Crystal & Space group & System & Theory & Result \\
\hline
HfCoNiSi₂ & I4̄m2 & +1% uniaxial strain along [110] & PET-OMat-S (machine-learned potential) & volume 13.5 Å^3/atom \\
Zn₄GeSiO₈ & I4̄ & +2.4% shear strain between [001] and [100] & LDA & strain energy 1.209 meV atom⁻¹; σ_shear 1.443 GPa \\